Computed values

tetragonal VNb2O3 (P4/mmm), double counting: fixed, bands: pbesol, kelvin: 600 / PBEsol+DMFT at 600 K with a fixed double counting, paramagnetic / charge gap of the paramagnetic DMFT solution 0.0 eV / m*/m_DFT from DMFT 3.20 / Sommerfeld coefficient γ per formula unit from DMFT 34.1 mJ/(mol K²) / DMFT long-time local moment along one axis in the paramagnetic state, maximum over sites 1.44 μB / maximum DMFT instantaneous local moment √⟨m_z²⟩ 2.09 μB
Na2Li4Ti4Te9 (P3m1), double counting: fixed, bands: r2scan, kelvin: 600 / r2SCAN+DMFT at 600 K with a fixed double counting, paramagnetic / charge gap of the paramagnetic DMFT solution 0.0 eV / DMFT long-time local moment along one axis in the paramagnetic state, maximum over sites 1.13 μB / maximum DMFT instantaneous local moment √⟨m_z²⟩ 1.77 μB